Calculated properties

LDA run on trigonal InGaNSb (space group P3m1) finished: bulk modulus = 78 GPa
MACE-MPA-0 (machine-learned potential) run on orthorhombic BaCaZnBi2 (space group Cmc2_1) finished: bulk modulus = 30 GPa
MACE-MPA-0 (machine-learned potential) run on MgCoIrSn (space group F-43m), on the lattice of MgRuIrSn finished: bulk modulus = 112 GPa
PET-MAD-S 1.6 (machine-learned potential) run on tetragonal CaPt2AlSn (space group P4/nmm) finished: bulk modulus = 79 GPa
PET-MAD-S 1.6 (machine-learned potential) run on triclinic Au2ZnSiSeTe3 (space group P1) finished: bulk modulus = 23 GPa
PBEsol run on OsPt4Ni3 (space group I4/mmm) finished: bulk modulus = 275 GPa
PBEsol run on hexagonal Hf3Ti3CoSb2 (space group P-62m) finished: bulk modulus = 133 GPa
LDA run on MgGeAs2 (space group I-42d), at 0.5 GPa finished: bulk modulus = 62 GPa